Simulation summary

SiC in P6_3mc, no. 186, N_i at the 90° Si-core Shockley partial in the basal plane, 4H polytype, Burgers vector 1/3⟨1-100⟩, line along ⟨11-20⟩, glide plane (0001), core structure: glide set, with the double-period reconstruction, one defect per 12.3 Å of line / dielectric-dependent r2SCAN hybrid on r2SCAN geometries (remark: the same calculation in r2SCAN missed its lab check in Si) / binding energy to the dislocation (positive = attractive) for a mid-gap Fermi level, charge state +1 at the core and 0 in the bulk 3.22 eV
amorphous In-Ga-Zn-O (In:Ga:Zn = 1:3:2), Ga atom (bonded to 4 O; 3.29 Å from the defect) at interstitial H (charge -1; as H on metal; nearest metals Ga at 1.6 Å, Zn at 1.8 Å, Ga at 3.1 Å, In at 3.2 Å and Ga at 3.3 Å) / HSE06 on r2SCAN geometries (remark: such values missed their lab check; a learned potential made the glass; usually not the lowest form at this charge) / ⁷¹Ga QCC (C_Q) 13.0 MHz
amorphous Ga-Zn oxide (Ga:Zn = 2:1), Ga atom (neighbours O at 1.84, 1.89 and 1.89 Å; H at 1.56 Å; nearest metal Zn at 3.15 Å; 1.56 Å from the defect) at an O vacancy holding two H (charge 0; as two H on metals; the missing O was bonded to 2 Ga and 1 Zn; nearest metals Ga at 2.0 Å, Zn at 2.0 Å, Ga at 2.3 Å, Ga at 3.2 Å and Ga at 3.2 Å) / r2SCAN meta-GGA (remark: such values missed their lab check; a learned potential made the glass) / ⁷¹Ga QCC (C_Q) -19.4 MHz / electric field gradient asymmetry parameter 0.56
AlN, Li(Al)-C(N), q = -1 / r2SCAN meta-GGA (remark: such values missed their lab check) / initial-state EB(defective) − EB(pristine) for N 1s, averaged over 3 atoms 2.4 Å from the defect center -1.27 eV / initial-state ΔEB(N 1s), defective minus perfect crystal, for a single atom 3.9 Å from the defect centre (lower signed value of 2 site types there) -0.40 eV / N 1s BE(defective) − BE(pristine), initial state only, 3-atom mean for the higher-valued of 2 kinds of site at 3.9 Å from the defect centre -0.13 eV
bulk rock salt (Fm-3m) ZnO / r2SCAN on r2SCAN+rVV10 geometries (remark: not checked against measurements) / energy above the bulk wurtzite phase (P63mc) 203.3 meV per cation
grain boundary diffusion of Co along the Σ5 (310)[001] symmetric tilt grain boundary in fcc Rh / RPBE (remark: the same calculation in r2SCAN missed its lab check; may depend on the cell's width) / migration energy of the Co interstitial or interstitialcy along [001] 1.36 eV / migration energy of the Co interstitial or interstitialcy along [1-30] 0.96 eV
(V_O + 2H) defect near the interface of amorphous Al2O3 with a MoS2 monolayer, in the amorphous Al2O3, 1.5 Å away from interface 1 / TASK (remark: one site in one model; the passivant doesn't stay bonded at the defect; includes a wider rearrangement of the stack; an unsure charge correction; the same calculation in HSE06 missed its lab check) / trap level Et(+4/+2) measured from EV of the MoS2 monolayer 1.72 eV
hydroxylated cubic bixbyite In2O3(111) with 3.4 bridging OH groups per nm², reaction O-H* + O-In(NMe2)2* → (O)2In(NMe2)* + HNMe2 (later ligand exchange; following O-H* + In(NMe2)3 → O-In(NMe2)2* + HNMe2; the grafted In is bonded to two O of the surface), A = 1.78 nm² per surface cell / RPBE//r2SCAN+rVV10 (remark: r2SCAN+rVV10 missed its lab check on barriers) / energy barrier 0.06 eV / reverse barrier from the adsorbed products 0.14 eV